First-principles data

DFT-r2SCAN gives the (130) surface of CaPdO3 (space group Cmcm) an ionization energy of 4.54 eV.
r²SCAN+rVV10 gives the (1 0 0) facet of PdPS (space group #60) an ionization energy of 5.89 eV.
r²SCAN+rVV10 predicts that the (1 1 0) facet of chalcopyrite CdSnAs2 (space group #122) has an ionization energy of 5.18 eV.
DFT-r2SCAN predicts that the (11-20) facet of Sr3Mg6Sn2Si3 (space group #176) has an ionization energy of 2.50 eV.